Within HSE, InGaP2 (No. 216) is found to have a magnetic moment of 0.00 μB per atom.